{"formula": "Al5S8", "sg": "F-43m, #216", "case": "carbon substitutional on sulfur (3-fold site), 1/32 substitution", "xc": "DFT-LDA", "density of states within about 0.4 eV of the Fermi energy [states/eV per atom]": 0.002}
{"formula": "Y3ScO6", "sg": "R-3, #148", "case": "germanium substitutional on scandium (site 1 of 2), 1/4 substitution", "xc": "DD-r2SCANH", "calculated largest spacing between adjacent energy levels near the Fermi level [eV]": 4.254, "calculated gap between the highest occupied and lowest unoccupied levels [eV]": 2.149, "net spin magnetization integrated over the cell [μ_B]": 1, "maximum site-projected spin moment [μ_B]": 0.306}
{"formula": "ScGeNbO6", "sg": "P42nm", "xc": "r2SCAN+rVV10", "calculated largest spacing between adjacent energy levels near the Fermi level [eV]": 2.524, "calculated gap between the highest occupied and lowest unoccupied levels [eV]": 2.524}
{"formula": "D019 MoCo3", "case": "tungsten substitutional on molybdenum, 1/6 substitution", "xc": "r2SCAN+rVV10", "density of states within about 0.4 eV of the Fermi energy [states/eV per atom]": 0.689, "DOS spin polarization near EF [%]": 0.75, "net spin magnetization integrated over the cell [μ_B]": 11.52, "maximum site-projected spin moment [μ_B]": 0.827}
{"formula": "Pt6Ga8Si", "sg": "R-3, #148", "xc": "DFT (PBEsol)", "density of states within about 0.4 eV of the Fermi energy [states/eV per atom]": 0.212}
{"formula": "ScAlO3(010) surface", "sg": "P2_1/m, #11", "case": "6.5 Å thick film", "xc": "DFT (PBEsol)", "electron affinity (EA) [eV]": 1.81}
{"formula": "AgPt3Au4Al8", "sg": "P1", "xc": "r2SCAN meta-GGA", "remark": "doubtful: the cell and its end members may not have kept one structure", "energy relative to the composition-weighted average of AgAuAl2 and PtAuAl2 in their P-1 forms [meV/atom]": -8.756}
{"formula": "B4Te3SeS4", "sg": "P1, #1", "xc": "r2SCAN+D3(BJ)", "volume per atom [Å³/atom]": 25.3}
{"formula": "YAgSe2(11-20) surface", "sg": "P-3m1, #164", "case": "16.1 Å thick film", "xc": "r2SCAN+SOC", "remark": "doubtful: it includes the strain energy of another functional's geometry", "surface energy per unit area [J/m^2]": 0.67}
{"formula": "CsNpCuS3", "sg": "Cmcm, #63", "xc": "HSE06 hybrid DFT", "remark": "doubtful", "calculated bandgap [eV]": 1.86}
{"formula": "LaAg8Te6", "sg": "R-3", "case": "In substituting for Ag (7-fold site), 1 in 16", "xc": "r2SCAN meta-GGA", "density of states within about 0.4 eV of the Fermi energy [states/eV per atom]": 0.143}
{"formula": "CaPdIn", "sg": "P31m, #157", "case": "gold substitutional on palladium (next to 3 Ca and 6 In), 1/9 substitution", "xc": "r2SCAN meta-GGA", "density of states within about 0.4 eV of the Fermi energy [states/eV per atom]": 0.463}
{"formula": "Pt2Au19Cu14", "sg": "P-1, #2", "case": "middle pair", "xc": "DFT (PBEsol)", "density of states within about 0.4 eV of the Fermi energy [states/eV per atom]": 0.312, "energy change ΔE on forming the pair from isolated defects [eV]": 0.021}
{"formula": "Sn2Ge3SeTe4", "sg": "R3m", "xc": "MACE-MPA-0 (machine-learned potential)", "second-order elastic constant C44 [GPa]": 12.26, "isotropic Poisson ratio (VRH)": 0.302, "speed of sound (longitudinal, polycrystalline) [km/s]": 2.744, "polycrystalline shear wave velocity [km/s]": 1.461, "ΘD (elastic) [K]": 157.3}
{"formula": "Ti8RuIr15Al8", "sg": "I-4m2", "xc": "vdW-DF-cx", "density of states within about 0.4 eV of the Fermi energy [states/eV per atom]": 0.277}
{"formula": "Pt2AuZn3(110) surface", "sg": "P4/mmm, #123", "case": "8.0 Å thick film", "xc": "BEEF-vdW", "WF [eV]": 4.93}
{"formula": "Sc2Pd2Sn", "sg": "P4/mbm", "xc": "PET-OMAD-S (machine-learned potential)", "compression modulus [GPa]": 105}
{"formula": "TiRhCu4", "sg": "F-43m, #216", "case": "scandium substitutional on titanium, 1/4 substitution", "xc": "AM05", "remark": "doubtful: it includes the strain energy of another functional's geometry", "substitutional energy [eV]": -0.45}
{"formula": "rhombohedral BaTiO3", "case": "ruthenium substitutional on titanium, 1/9 substitution", "xc": "r2SCAN+D3(BJ)-ATM", "net spin magnetization integrated over the cell [μ_B]": 2, "maximum site-projected spin moment [μ_B]": 1.227}
{"formula": "MgZr2Mo", "sg": "P4/mmm", "case": "(110) surface, 9.6 Å film", "xc": "HSE06 hybrid DFT", "WF [eV]": 4.15}
{"formula": "MgSc5Ir4(110) surface", "sg": "P4/mmm, #123", "case": "4.4 Å thick film", "xc": "HISS", "remark": "doubtful: it includes the strain energy of another functional's geometry", "surface energy per unit area [J/m^2]": 1.72}
{"formula": "TiMo3Ge7Si", "sg": "Pm, #6", "case": "neutral titanium-on-molybdenum antisite (site 3 of 3), 24-atom cell, chemical potentials of the pure elements", "xc": "vdW-DF-cx", "remark": "doubtful: it includes the strain energy of another functional's geometry", "defect formation enthalpy ΔHf [eV]": -0.31}
{"formula": "Ge2SbS3", "sg": "P-1, #2", "case": "neutral sulfur vacancy (next to 1 Ge and 2 Sb), 36-atom cell, chemical potentials of the pure elements", "xc": "PET-OMat-S (machine-learned potential)", "remark": "doubtful: it includes the strain energy of another functional's geometry", "defect formation enthalpy ΔHf [eV]": 1.07}
{"formula": "In2Ga6As3PSb4", "sg": "Fmm2, #42", "xc": "B1WC", "remark": "doubtful: it includes the strain energy of another functional's geometry", "energy relative to the composition-weighted average of InGa3P2Sb2 and InGa3As2Sb2 in their P-4m2 forms [meV/atom]": -0.014}
{"formula": "BaSe2S(100) surface", "sg": "P-42_1m, #113", "case": "10.6 Å thick film", "xc": "HSE06 hybrid DFT", "calculated minimum vertical band gap [eV]": 2.039}
{"formula": "Ta5Mo", "sg": "P4/mmm, #123", "xc": "EAM (force field)", "remark": "without LO-TO splitting", "top zone-centre optical mode [1/cm]": 180}
{"formula": "LiAlP2S6", "case": "selenium substitutional on phosphorus in a sheet, 1/8 substitution", "xc": "MS0", "net spin magnetization integrated over the cell [μ_B]": 1, "maximum site-projected spin moment [μ_B]": 0.345}
{"formula": "Ga2SSe2", "sg": "I4_1md, #109", "case": "neutral sulfur-on-selenium antisite, 50-atom cell, chemical potentials of the pure elements", "xc": "r2SCAN meta-GGA", "defect formation enthalpy ΔHf [eV]": -0.24}
{"formula": "Mn2PdN", "sg": "C2/m, #12", "case": "phosphorus substitutional on nitrogen, 1/8 substitution", "xc": "DFT (PBEsol)", "density of states within about 0.4 eV of the Fermi energy [states/eV per atom]": 0.709, "DOS spin polarization near EF [%]": 1.49, "net spin magnetization integrated over the cell [μ_B]": 0.363, "maximum site-projected spin moment [μ_B]": 2.634}
{"formula": "ZrCd3(111) surface", "sg": "Pm-3m, #221", "case": "12.5 Å thick film", "xc": "DFT (PBEsol)", "calculated bandgap [eV]": 0.00}
{"formula": "RbNaCdO2", "sg": "C2/c, #15", "xc": "evGW@r2SCAN", "calculated bandgap [eV]": 3.26}
{"formula": "CsZnBr3(001) surface", "sg": "C2/m, #12", "case": "17.4 Å thick film", "xc": "PET-MAD-S 1.6 (machine-learned potential)", "surface energy per unit area [J/m^2]": 0.08}